DFT results

DFT (r2SCAN) gives the (110) surface plane of cubic HfMnIr2 intermetallic (Fm-3m) (8.9 Å film) a magnetic moment per atom of 1.1 μB/atom.